DFT results

* BaRh4O8 (space group R-3m): r2SCAN E_form -1.28 eV/atom
* Sr2CaBiO6 (space group R-3): r2SCAN ρ × λ (worst axis) 43.2 ×10⁻¹⁶ Ω m², degree of transport spin polarisation -100 %
* MgNiIr2 (space group C2/m): r2SCAN L* 82, CIELAB a* 1, CIE 1976 b* coordinate 4, CIE 1976 a,b chroma 4
* La4AsPTe2 (space group P2/m): r2SCAN+rVV10 occupied As 4p band center relative to the Fermi level -2.56 eV, per-atom electron population of the occupied P(3p) states 3.8, occupied P 3p band center relative to the Fermi level -2.64 eV, per-atom electron population of the occupied Te(5s) states 1.6, occupied Te 5s band center relative to the Fermi level -11.86 eV, per-atom electron population of the occupied Te(5p) states 4.4